DFT results

According to HSE06 hybrid DFT, an O vacancy in a stack of amorphous Al2O3 between TiN(001) electrodes (2.2 Å from the electrode's outer plane at interface 1, at a site bonded to 3 Al + 1 Ti, 8.6×10¹³ per cm²) (remark: one site in one model) has a number of electrons donated to the metal gate by the defect, Bader partitioning of 0.16.

At the r2SCAN ΔSCF level, the S-S pair (S_Si–S_Si) in diamond cubic Si (charge +2, atom: S with 3 Si at 2.29 Å, part of the defect) (remark: such values missed their lab check, which had only other elements; one k-point can split like atoms by about 0.3 eV) shows a S 2p initial-state CLS vs. S_Si (q = 0) of 0.19 eV.

According to r2SCAN+rVV10, monoclinic (P21/c) Hf0.5Zr0.5O2 (clamped to the polar phase's (111) plane at -2% biaxial strain, in its own lowest orientation, one quasi-random Hf16Zr16O64 cell) (remark: the monoclinic phase is strongly distorted) has a density ρ of 8.032 g/cm^3 and an effective polar-mode frequency of 320 cm-1.

At the RPBE//rev-vdW-DF2 level, the surface reaction TaCl* + H* → Ta* + HCl* on the Al-terminated Al3Ta(110) surface (remark: this method puts whole depositions too far uphill) shows a reaction energy relative to isolated adsorbed species, without coadsorbate interactions of 2.05 eV.

According to r2SCAN-D4//ωB97X-D3(BJ), the gas-phase ion-pair dissociation e⁻ + SiHFI2 → SiFI2⁺ + H⁻ + e⁻ (remark: not checked against measurements) has a thermochemical onset at 0 K of 10.50 eV.

According to transition-state theory on rev-vdW-DF2//r2SCAN+rVV10, the reaction HfCl4 → HfCl3* + Cl* at a full inhibitor layer of benzaldehyde (bound by benzaldehyde → C7H5O* + ½ H2; 2.0 per nm²) on pristine W(110) (1.48 nm² supercell, gas pressure 10 Pa) (remark: not checked against measurements; from a constrained structure, not a true saddle; the inhibitors move aside, over an unknown barrier; the product can fall back, so it assumes a further step that takes 1 s; with estimated vibrations) has a common logarithm of the net per-site reaction rate in s⁻¹ at 150 °C, competition from other reactions ignored of 0.5, a common logarithm of the net per-site reaction rate in s⁻¹ at 250 °C, competition from other reactions ignored of -2.1 and a common logarithm of the net per-site reaction rate in s⁻¹ at 350 °C, competition from other reactions ignored of -4.0.

According to CCSD(T)//ωB97X-D3(BJ), the gas-phase DEA reaction Al(GeH3)Cl2 + e⁻ → Al(GeH3)Cl + Cl⁻ (remark: not checked against measurements) has a thermochemical onset at 0 K of 1.47 eV.

According to RPBE, interstitial F at the coincidence interface of C54 TiSi2(001) with Ru(0001) (area per solute atom 0.79 nm², surface unit cell ratio 1:3, rotation angle 29.9°, Ru strain 2% and 1.4%, axis convention a < b < c) (remark: the same calculation in r2SCAN missed its lab check; an idealized interface, with no sites tried inside the Ru; the conductor would break within itself first) has a free-surface minus interface segregation energy per solute atom (Rice-Wang, negative = embrittling), with the solute on the TiSi2 fracture surface of -4.25 eV.

According to HSE06 on r2SCAN geometries, an In atom (bonded to 6 O; 3.03 Å from the defect) at an O vacancy holding one H (charge -1; as H on metal; the missing O was bonded to 2 In and 1 Ga; nearest metals Ga at 1.5 Å, In at 2.0 Å, In at 2.4 Å, Ga at 3.0 Å and Ga at 3.4 Å) in amorphous oxide of In and Ga in the atomic ratio 1:2 (remark: such values missed their lab check, which had only other elements; a learned potential made the glass; metals trap two of the electrons, and in HSE06 such forms are almost never as stable as charge +1) has an indium-115 quadrupolar coupling C_Q of 165 MHz.

According to HSE06 hybrid DFT, an N vacancy near the SiO2/Si3N4 interface (interface 1, depth 4.6 Å into a-Si3N4, 3 silicon neighbors) (remark: one site in one model; this method missed its lab check; includes rebonding) has a vertical charge transition level above the VBM of amorphous Si3N4 (charge 0 → -1) of 4.29 eV, an E_relax after vertical transition (0 → -1) of 1.24 eV, a vertical charge transition level above the VBM of amorphous Si3N4 (charge -1 → 0) of 2.10 eV, an E_relax after vertical transition (-1 → 0) of 0.95 eV and a 1D configuration coordinate offset ΔQ, charge states 0/-1 of 10.1 amu^½ Å.

According to PBEsol + Landauer transport, the L12 Al3Sc(111) / 7 atomic planes of N-terminated rock-salt TaN(111) / L12 Al3Sc(111) junction (bottom layer first, near-coincidence cell with 4, 13 and 4 surface unit cells, strain no more than 2.1%, twist angles between neighbouring crystals' close-packed directions θ_1 = 14°, θ_2 = 14°, parallel lead orientations (no twin)) (remark: the same calculation in r2SCAN missed its lab check on sharp joins of pure metals; an idealized interface) has a resistance–area product (RA) of 9.21 fΩ m², a mean electron reflectance of 83.2 % and a Landauer conductance per unit area of 0.09029 ×10¹⁵ S/m².

According to LDA on r2SCAN+rVV10 geometries, a ferroelectric o-phase (Pca21) Hf0.5Zr0.5O2 (001) layer between two grounded Ti-terminated TiC (111) contacts (single-domain ordered-alloy slab with 8 cation planes, rock-salt-structured TiC strained to match it, abrupt contacts, P = 0 for cubic fluorite) (remark: not checked against measurements; the film became distorted at an interface) has a normal component of the electric field within the film (negative if directed against the polarisation) of -1.0 MV/cm.

At the ωB97M-V/SMD//B3LYP-D4 level, the aqueous Si(OH)F2-H + F⁻ reaction (Si–H scission) (3 added explicit waters, c(etchant) = 1 mol/L, along the associative path) (remark: this method missed its lab check) shows a gas-phase electronic energy term in the Gibbs free energy barrier ΔG‡ at 25 °C of 169.4 kJ/mol, an implicit solvation contribution to the free energy barrier at 25 °C of -70.7 kJ/mol, a ZPE correction to the activation free energy at 25 °C of -8.9 kJ/mol, a thermal enthalpy contribution to ΔG‡ at 25 °C of -6.5 kJ/mol and an entropy correction (-TΔS) to the Gibbs activation energy at 25 °C of 15.2 kJ/mol.

According to r2SCAN-D4/SMD//B3LYP-D4, the aqueous oxidation of the Ge-Te bond of GeH2(OH)-TeGeH3 (a cluster model of GeTe) by H2O2 (3 further explicit waters, etchant at 1 mol/L, an alternative to the lowest path found, multistep oxidation) (remark: this method missed its lab check) has a Δ‡G at 25 °C (greatest increase from the reactants or any preceding local minimum) of 57.2 kJ/mol.

At the r2SCAN+rVV10 level, monoclinic P21/c HfO2 with 6.25% cation-site Al doping and 1.56% of O sites vacant for charge compensation (in-plane cell vectors of the polar phase's (111) plane scaled by +3% biaxial strain, own orientation of lowest energy, one special quasi-random Hf30Al2O63 cell) (remark: not checked against measurements) shows a tr(ε^S)/3 (static, relative) of 20.3, an out-of-plane static permittivity at fixed strain, long axis about 55° and twofold axis about 55° from the film normal, with the normal inside the obtuse monoclinic angle of 17.8, an average ion-clamped dielectric constant ε_∞ of 4.59, a lowest principal low-frequency permittivity at constant strain, electronic plus ionic of 15.8, a median principal value of the static relative permittivity tensor, constant strain of 18.7 and a maximum principal static dielectric constant, strain-clamped of 26.2.

According to RPBE//rev-vdW-DF2, atomic O coadsorbed with 12.5 preadsorbed CO per nm² on Mo(110) (1.12 nm² of surface per periodic cell) (remark: the same calculation in rev-vdW-DF2 missed its lab check on clean surfaces) has an E_f (vs. H2O(g), H2(g)) of -0.04 eV and a coverage-induced change in adsorption energy from the clean surface (positive if weaker) of 1.36 eV.

At the r2SCAN-D4//ωB97X-D3(BJ) level, the entrance complex for the Al(CH2)(CH3)2 + HCl abstraction channel of the gas-phase Cl + Al(CH3)3 reaction (S = 1/2) (remark: not checked against measurements) shows a ΔH_298 with respect to the isolated reactants of -220.7 kJ/mol.

At the r2SCAN meta-GGA level, an O atom (bonded to 1 In, 1 Ga and 2 Zn; 3.28 Å from the defect) at an O vacancy holding one H (charge -1; as H on metal; the missing O was bonded to 2 In and 1 Zn; nearest metals Zn at 1.7 Å, In at 1.7 Å, In at 2.3 Å, Zn at 3.2 Å and In at 3.3 Å) in amorphous InGaZnO4 of low density (5.53 g/cm³) (remark: such values missed their lab check; a learned potential made the glass; metals trap two of the electrons, and in HSE06 such forms are almost never as stable as charge +1) shows a ¹⁷O C_Q of 2.33 MHz and an asymmetry parameter η of the electric field gradient tensor of 0.78.

According to r2SCAN + harmonic transition-state theory, a normal Si-Si bond in the near-interface region of SiO2 on (001)-oriented Si (model 3) (1.6 Å into the Si from interface 1, total charge +1, reaction: Si-H-Si → Si-Si + H on a nearby anion) (remark: one path at one site in one model; only H's modes are counted; no tunnelling; not checked against measurements) has a forward-rate isotope ratio, H over D, at T = 125 °C of 2.2 and a forward-rate isotope ratio, H over D, at T = 400 °C of 1.7.

At the LAK on r2SCAN geometries level, an O atom (bonded to 4 Ga; 3.16 Å from the defect) at an O vacancy holding one H (charge -1; as H on metal; the missing O was bonded to 3 Ga; nearest metals Ga at 1.7 Å, Ga at 1.9 Å, Ga at 2.3 Å, Ga at 3.4 Å and Ga at 3.6 Å) in amorphous Ga2O3 (remark: such values missed their lab check; a learned potential made the glass; metals trap two of the electrons, and in HSE06 such forms are almost never as stable as charge +1) shows a ¹⁷O C_Q of -2.54 MHz.

According to DFT (PBEsol), C migration by the interstitial mechanism in hcp Co (P63/mmc) (path: the lowest for long-range travel within one plane) has an activation barrier for hopping of 1.45 eV.

According to scalar-relativistic LDA, an isolated He⁰–Mg⁰ atom pair (lowest electronic state found, relative to the separated-atom limit) (remark: not checked against measurements) has a two-body interaction energy at 0.6 Å separation of 62.37 eV, a two-body interaction energy at 0.7 Å separation of 39.78 eV, a two-body interaction energy at 0.8 Å separation of 25.34 eV, a two-body interaction energy at 0.9 Å separation of 16.27 eV, a two-body interaction energy at 1 Å separation of 10.60 eV and a two-body interaction energy at 1.1 Å separation of 7.058 eV.

According to B3LYP-D4/C-PCM, the second transition state in the aqueous cleavage of the Si-C bond of Si(CH2SiH3)2(OH)-CH2SiH3 (a cluster model of SiC or SiCO) by F⁻ (3 further explicit waters, etchant at 1 mol/L, associative path; at this point: Si-C breaks and H transfer) has an internuclear distance of the scissile Si–C bond to the leaving group of 2.715 angstrom and a magnitude of the imaginary wavenumber of 292 cm-1.

At the scalar-relativistic r2SCAN level, an isolated Ga⁰–Pb⁰ atom pair (interaction energy as a fraction of the bare internuclear repulsion, lowest state identified) (remark: not checked against measurements) shows a screening function at an interatomic distance of 0.8 Å of 0.0121, a screening function at an interatomic distance of 0.9 Å of 0.00843 and a screening function at an interatomic distance of 1 Å of 0.00584.

According to DD-PBE0, a-In-Zn-O (In:Zn = 1:2) containing an H_i defect (sample #1, 156 atoms) (remark: a learned potential made the glass; not checked against measurements) has a (+1/-1) transition level below the conduction band minimum (most stable site for each charge state, hydride only for charge -1) of -0.74 eV and a (+1/-1) charge transition level below the conduction band minimum, between the most stable site of each charge state of -0.58 eV.

At the r2SCAN meta-GGA level, amorphous indium gallium zinc oxide (In:Ga:Zn = 1:3:2 in atomic ratio) with interstitial hydrogen (sample #5, 168 atoms) (remark: a learned potential made the glass; not checked against measurements) shows a mean O-site energy relative to the most stable form identified, over all O sites, +1 charge state of 1.04 eV and a σ_E over all O sites, q = +1 of 0.42 eV.

According to ωB97M-V//r2SCAN+rVV10, the reaction O-H* + Mo(C6H6)2 → O-Mo(C6H6)(C6H6·H)* on a-SiO2 (4.1 OH/nm²) (cell footprint 1.45 nm²) (remark: r2SCAN+rVV10 missed its lab check on barriers; a lower path may exist; a structure isn't fully relaxed; one patch of a glass that a learned potential made; the slab has a lower form) has an apparent barrier (transition state vs. separated reactants) of 0.07 eV.

According to ωB97M-V//ωB97X-D3(BJ), the gas-phase DEA reaction CF3CH2I + e⁻ → CF3CHI + H⁻ (parent molecule: 1,1,1-trifluoro-2-iodoethane) (remark: not checked against measurements) has a thermochemical onset at 0 K of 3.50 eV.

According to r2SCAN on PBEsol geometries, aluminum atoms randomly occupying tantalum lattice sites in Ta2N (P-3m1, trigonal) (3.0 defects per 100 lattice sites, i.e. 5% of the Ta sublattice) has an approximate Ta share of the projected DOS at the Fermi level of 94 %, an approximate N share of the projected DOS at the Fermi level of 6 % and an approximate Al share of the projected DOS at the Fermi level of 0.0 %.

According to r2SCAN-D4/SMD//B3LYP-D4, the aqueous cleavage of the Si-H bond of Si(SiH3)(SnH3)(OH)-H (a cluster model of SiGeSn) by OH⁻ (3 further explicit waters, etchant at 1 mol/L, associative path) (remark: this method missed its lab check) has a relative Gibbs energy of the pre-reactive complex (25 °C, separated reactants as zero) of -22.0 kJ/mol, a relative Gibbs energy of TS1 (Si-O formation, 25 °C, separated reactants taken as zero) of 31.1 kJ/mol, a ΔG(INT1, adduct) at 25 °C relative to separated reactants of 7.7 kJ/mol, a relative free energy of TS2 at 25 °C (Si-H cleavage, separated reactants taken as zero) of 33.4 kJ/mol, a relative free energy of the bond-cleaved second intermediate bearing a new group on its center (25 °C, sum of isolated reactants set to zero) of 9.6 kJ/mol and a ΔG of the product complex vs. separated reactants (25 °C) of -89.1 kJ/mol.

At the DD-r2SCAN level, an interstitial H atom (H_i) in c-BN (ground-state structure at each charge state q) (remark: not checked against measurements) shows a relaxation volume ΔV_rel of the -1 charge state, Fermi energy at the valence band edge of 4.6 Å^3, an Ω_rel for q = -1 with E_F at the conduction-band minimum of 4.0 Å^3, a change in formation energy per unit tensile biaxial strain in the (001) plane for charge state -1 with the Fermi level at the valence band maximum of -186 meV/%, a strain sensitivity of the defect formation energy under [110] uniaxial tensile stress, signed minimum over orientations (q = -1, Fermi level at VBM) of -107 meV/% and a formation energy change per unit tensile strain under [110] uniaxial stress, highest value over orientations, q = -1, E_F at the valence band maximum of -81 meV/%.

At the r2SCAN on HSE06 geometries level, interstitial C in wurtzite AlN (P63mc) (charge +1, spin 1/2, about Cs symmetry, nucleus: N with 4 Al at 1.86 to 1.91 Å, 3.73 Å from the atom with the most spin, mean of 2 alike) shows a N↑ − N↓ in the atom's Voronoi cell of 0.016 electrons.